When the reaction HCOOH* → HCOO* + H* on Ir(211) precovered with 1.6 (EtCp) per nm² (1.82 nm² cell) is calculated with rev-vdW-DF2 (remark: this method missed its lab check on clean surfaces' barriers; the clean surface's cell may differ in width), the difference in gas-referenced transition-state energy between the covered and clean surfaces (covered − clean) is -0.10 eV.
When an O atom (of a hydroxyl; neighbours In at 2.02 Å (which has 4 O), In at 2.12 Å (5 O); H at 0.996 Å; 1.0 Å from the defect) at interstitial H (charge +1; as a hydroxyl; nearest metals Zn at 2.4 Å, In at 2.5 Å, In at 2.7 Å, In at 2.7 Å and Zn at 3.6 Å) in low-density a-InGaZnO₄ model with ρ = 5.24 g·cm⁻³ (1 eV broadening, energy scale calibrated to ZnO's measured peak) is calculated with r2SCAN with a full core hole (remark: not checked against measurements; a learned potential made the glass), the X-ray absorption cross-section σ at O K-edge peak 1 of 2 is 0.62 Mb and the O K-edge XANES peak height (absolute cross section, 2nd of 2 peaks) is 1.41 Mb.
We ran DD-PBE0 on missing oxygen atom in amorphous In-Sn-Zn oxide with In, Sn and Zn in the atomic ratio 1:1:1 (23 sampled sites that can trap electrons, Fermi level at the conduction band minimum) (remark: a learned potential made the glass; not checked against measurements) and found that its share of sites most stable in charge state +2 is 70 % and its share of sites most stable in charge state 0 is 30 %.
We ran r2SCAN+rVV10 on the reaction Cl(g) → Cl(surface) on initially bare Pd(111), after adsorbing 11.4 Cl per nm² (0.79 nm² cell) (remark: this method missed its lab check; a rebuilt layer, which a real surface needn't reach; its electronic state is in doubt; r2SCAN+rVV10's magnetism here may be an artefact) and found that its mean energy change of the reaction on going from zero to this coverage is -2.76 eV.
We ran binary-encounter-Bethe (BEB) theory on Hartree-Fock orbitals with an ωB97M-V threshold on gaseous Zr(SiMe3)(OMe)3 (name: trimethoxo(trimethylsilyl)zirconium) (remark: not checked against measurements) and found that its ⟨σ_ion v⟩ for Maxwellian electrons at kT_e = 2 eV is 1.1e-15 m³/s, its ⟨σ_ion v⟩ for Maxwellian electrons at kT_e = 3 eV is 6.9e-15 m³/s, its ⟨σ_ion v⟩ for Maxwellian electrons at kT_e = 5 eV is 4e-14 m³/s and its ⟨σ_ion v⟩ for Maxwellian electrons at kT_e = 10 eV is 2e-13 m³/s.
We ran PBEsol on the band of the bend of OH bonded to Si (2 modes per cell) at the reacting site after the step O-H* + Si(nPr)Cl3 → O-Si(nPr)Cl2* + HCl on α-cristobalite SiO₂(101) surface with 4.9 single silanol groups per nm² (1.6 nm² cell) (remark: not checked against measurements; the product may have lower forms; less sure, as it couples to atoms that were held) and found that its infrared intensity per cell for polarization perpendicular to the surface is 130 km/mol.
When H2 adsorbed on Mo(110) precovered with 1.7 PhMe per nm² (1.75 nm² cell) is calculated with rev-vdW-DF2 (remark: this method missed its lab check on clean surfaces; it may split as it lands; the search may have missed a lower arrangement of the layer; the clean surface's cell may differ in width), the E_ads − E_ads(clean surface), positive if weaker is 0.06 eV.
We ran RPBE//r2SCAN+rVV10 on the etch step (*NH)(*O)SiF2 + HF(g) + H2O(g) → (*O)SiF3···*NH2 + H2O(g) (HF adding across the Si-N back bond, with H2O as the proton's relay; once the site has reacted with 1 HF) on amorphous Si2N2O with 1.7 NH2, 3.4 OH and 3.4 NH per nm² (at the Si that starts bonded to F at 1.58, F at 1.60, O at 1.62 and N at 1.68 Å, 1.18 nm² cell) (remark: r2SCAN+rVV10 missed its lab check on barriers; a higher saddle may lie on the way; a lower path may exist; its edge-sharing tetrahedra may be unusually reactive; one patch of a glass that a learned potential made; one site of one small amorphous model; the surface is metastable, as it has a lower form) and found that its E(TS) − E(adsorbed reactants) is 1.85 eV.
When the gas-phase abstraction pathway from WOF₄ + SiH₃ to WOF₃ + SiH₃F is calculated with transition-state theory with Eckart tunneling on PBE0-D3(BJ)//ωB97X-D3(BJ) (remark: not checked against measurements; a lower saddle may exist; strong spin-orbit coupling is left out), the log₁₀ of the second-order rate constant (cm³ molecule⁻¹ s⁻¹) in the infinite-pressure limit at 100 °C is -16.2, the log₁₀ of the second-order rate constant (cm³ molecule⁻¹ s⁻¹) in the infinite-pressure limit at 200 °C is -15.6, the log₁₀ of the second-order rate constant (cm³ molecule⁻¹ s⁻¹) in the infinite-pressure limit at 300 °C is -15.1 and the log₁₀ of the second-order rate constant (cm³ molecule⁻¹ s⁻¹) in the infinite-pressure limit at 400 °C is -14.8.
When an O atom (neighbours Ga at 1.84 Å (which has 4 O), Zn at 1.90 Å (4 O), Ga at 1.97 Å (5 O)) in amorphous multicomponent oxide with In, Ga and Zn cations in a mole ratio of 2:1:3 (defect-free, quenched sample 5, 1 eV broadening, energy scale calibrated to ZnO's measured peak) is calculated with r2SCAN with a full core hole (remark: such values missed their lab check; a learned potential made the glass), the leading-edge position of the O K-edge XAS at σ_abs = 0.25 Mb is 532.41 eV, the center of gravity of the O K-edge absorption from 528 to 548 eV is 538.92 eV, the O K-edge XAS peak position (1st of 4 peaks) is 534.1 eV, the photon energy of O K-edge absorption peak 2 of 4 is 536.3 eV, the E_peak (O K-edge absorption, peak 3 of 4) is 539.7 eV and the X-ray absorption peak energy Ep (O K edge, 4th of 4 peaks) is 546.2 eV.
When a Zn atom (bonded to 4 O; 3.62 Å from the defect) at interstitial H (charge +1; as a hydroxyl; nearest metals In at 2.6 Å, In at 2.7 Å, In at 3.0 Å, In at 3.1 Å and In at 3.1 Å) in amorphous ternary oxide containing indium and zinc in a mole ratio of 2 to 1 is calculated with HSE06 on r2SCAN geometries (remark: such values missed their lab check; a learned potential made the glass; includes a lasting rearrangement of the glass), the C_Q(⁶⁷Zn) is 34.8 MHz.
We ran r2SCAN on B at an interstitial site (Bᵢ) in GaN (charge +1) and found that its on-site spring constant k_min of boron in the most compliant direction is 3.9 eV/Å², its B self-force constant in the principal direction of intermediate stiffness is 3.9 eV/Å² and its on-site spring constant k_max of boron in the direction of greatest stiffness is 85.5 eV/Å².
We ran r2SCAN+rVV10 on an I atom (bonded to C, and to 3 Cu of the surface) of intact adsorbed CF3I on clean Cu(111) surface (coverage 1.14 per nm²) and found that its internuclear distance of the iodine-carbon bond is 2.32 Å, its closest I–Cu contact distance to the surface is 2.67 Å, its distance from I to the farthest surface Cu atom bonded to it is 2.94 Å and its height above the topmost non-hydrogen atom of the adsorbate-free surface is 2.3 Å.
When Al(acac)(CH₃)₂* → Al(CH₃)₂* + acac* on the Al-terminated Ni₂Al₃(101̄1) surface (acac: acetylacetonate) is calculated with rev-vdW-DF2 (remark: this method missed its lab check; DFT didn't follow the whole path), the ETS − EIS, with the adsorbed reactant as initial state is 1.16 eV and the apparent activation barrier, referenced to the gas-phase reactant is -1.56 eV.
We ran DD-RSH-CAM on interstitial Ar in ZnTe in F-43m (remark: a lower state may be missing; this method missed its lab check) and found that its only stable charge state q is 0.00 e.
When the ligand transfer F* + SiBr4 → Br* + SiFBr3, which hands Br to a top Mg atom (originally bonded to 5 F) on (110) facet of MgF₂ (1.58 nm² cell) is calculated with rev-vdW-DF2//r2SCAN+rVV10 (remark: not checked against measurements), the ΔE_ads before reaction (negative if bound) is -0.60 eV and the ΔE from separated reactants to adsorbed products, prior to desorption is -0.30 eV.